Computed values

Task: estimate the DFT (r2SCAN) result for Cd₂Cs₂O₃ (space group P2₁/c).
Answer: formation energy -1.23 eV/atom

Task: estimate the DFT (PBEsol) result for a (101̄1)-oriented AlB2-type MgB₂ surface.
Answer: work function 3.65 eV

Task: estimate the hybrid DFT (HSE06) result for TiAl₂O₅ (space group C2/c).
Answer: calculated least direct gap 4.41 eV

Q: What does HSE06, as a correction to r²SCAN give for a (001)-oriented TaAlCa₂O₆ surface (space group P2₁/c) (against: SiC) (remark: from the mean of two faces 1.8 eV apart; about 2.0 eV more on a face of like energy)?
A: The ionisation energy by HSE06 is 6.47 eV and the electron affinity by HSE06 is 0.59 eV.

Q: What does hybrid DFT (HSE06) give for Ga₃₂PdMg₁₅O₆₄ (space group C2/m)?
A: The calculated band gap is 1.99 eV.

Task: estimate the DFT (r2SCAN) result for a (110)-oriented Os₂WNb₅ surface (space group P4̄m2).
Answer: work function 4.00 eV

Q: What does DFT (r2SCAN) give for V₆Al₄MgLiO₁₆ (space group R3m)?
A: The bulk modulus is 195 GPa.

Task: estimate the HSE06+D3 result for CaBa₃As₂F₂ (space group P1̄).
Answer: formation energy -2.36 eV/atom

Task: estimate the the study of a defect (r²SCAN, along one configuration coordinate) result for P-site Si (SiP) in Al₈Ga₂As₅P₅ (space group P1).
Answer: room-temperature width of the acceptor's emission band 0.18 eV

Task: estimate the DFT (r2SCAN) result for a (001)-oriented Zr₄BaN₆ surface (space group Cmcm).
Answer: surface energy 1.33 J/m2

Q: What does DFT (r2SCAN) give for MnGeTe₂ (space group R3̄m)?
A: The magnetic moment is 0.00 μB/atom.

Task: estimate the DFT (r2SCAN) result for AcHO (space group P4/nmm).
Answer: density 7.73 g/cm³, energy above competing phases 6 meV/atom and cohesive energy 5.26 eV/atom

Q: What does DFT (PBEsol) give for Hf₅Te₄ (space group I4/m)?
A: The formation energy is -0.70 eV/atom.

Task: estimate the r²SCAN+rVV10 result for a (101̄4)-oriented TaKN₂ surface (space group R3̄m).
Answer: surface energy 0.83 J/m2

Q: What does the study of adsorption in HSE06+D4 (starting from r²SCAN's structures) give for a (0001)-oriented Ta₄Ni₅O₁₅ surface (space group R3̄) (slab: large)?
A: The adsorption energy of OH by HSE06+D4 is 1.28 eV.

Q: What does learned potential, on a structure that it relaxed and DFT didn't give for the (031) surface of OsPd8Au3Sn12 (space group P2/m)?
A: The adsorption energy of H by a learned potential, on a structure that it relaxed and DFT didn't is -0.35 eV, the adsorption energy of S by a learned potential, on a structure that it relaxed and DFT didn't is -0.66 eV and the adsorption energy of H less that of S by a learned potential, on a structure that it relaxed and DFT didn't is 0.31 eV.

Task: estimate the hybrid DFT (HSE06) result for TaMgBiO₆ (space group P4₂nm).
Answer: calculated least direct gap 2.69 eV

Task: estimate the r²SCAN+rVV10 result for Cs₅As₃O₁₀ (space group C2).
Answer: formation energy -1.83 eV/atom

Task: estimate the r²SCAN+rVV10 result for Sr4Ca3Cd4Sb4Te5 (space group R-3m).
Answer: density 5.27 g/cm³, energy above competing phases 8 meV/atom and cohesive energy 3.45 eV/atom

Q: What does DFT (r2SCAN) give for a (310)-oriented MgCa₃O surface (space group Pm3̄m)?
A: The surface energy is 0.72 J/m2.

Task: estimate the DFT (r2SCAN) result for Al₂CuPd (space group Fm3̄m).
Answer: bulk modulus 156 GPa

Task: estimate the DFT (r2SCAN) result for Eu₆ClF₁₃ (space group P2₁/c) (remark: the magnetic order is undecided).
Answer: magnetic moment 2.00 μB/atom

Task: estimate the QSGW with the vertex result for AlGaSc₂O₆ (space group R3m).
Answer: band gap by QSGW with the vertex 6.94 eV and least direct gap by QSGW with the vertex 6.94 eV

Q: What does HSE06 with spin-orbit coupling where it matters, at 300 K give for TaIn₃Se₄ (space group I4̄3m)?
A: The density-of-states mass of the holes in HSE06 is 5.15 mₑ.

Task: estimate the DFT (r2SCAN) result for a (110)-oriented TaAcO₄ surface (space group P2₁/c).
Answer: ionization potential 7.05 eV

Q: What does DFT (r2SCAN) give for In₂ZnGeN₄ (space group P4̄)?
A: The density is 6.58 g/cm³, the energy above competing phases is 48 meV/atom and the cohesive energy is 3.83 eV/atom.

Task: estimate the hybrid DFT (HSE06) result for Ba₃P₆O₆N₈ (space group P3̄).
Answer: calculated least direct gap 6.19 eV

Q: What does hybrid DFT (HSE06) give for GaHo₄SbS₉ (space group Aea2) (remark: 4f levels left out)?
A: The calculated band gap is 3.16 eV.

Q: What does HSEsol give for RbPb26Se26F (space group R3m)?
A: The volume is 28.4 Å³/atom.

Task: estimate the a calculation of effective masses (r²SCAN on HSE06's structure, without spin-orbit coupling) result for GaLi₂BS₄ (space group Pc).
Answer: distance from the electrons' edge to the other spin's 0.00 eV, electrons' distance to the next band at their edge 0.33 eV, holes' least distance to the next band, among the states near their edge 0.00 eV, hole mass in the lightest direction 0.82 mₑ, hole mass in the heaviest direction 2.88 mₑ and distance from the holes' edge to the other spin's 0.00 eV

Task: estimate the DFT (r2SCAN) result for Pd5S (space group I4/m).
Answer: magnetic moment 0.00 μB/atom

Task: estimate the DFT (r2SCAN) result for a (112̄2)-oriented Ba₂₄IrB₈O₂₄P₇ surface (space group P3̄m1).
Answer: surface energy 0.65 J/m2